Calculated properties

Compound; Case; Functional; Remark; Isotropic C-13 hyperfine coupling of the atom with the most spin (charge state -1) [MHz]
interstitial C at the interfaces of SiO₂ with both polar surfaces of 4H-SiC; depth 2.2 Å in a-SiO₂ from interface 2 with the C face (0001̄) of 4H-SiC, bonding 2O+1Si (charge +2) and 1O+2Si (charge -2); HSE06; "one site in one model; this method missed its lab check"; 132.0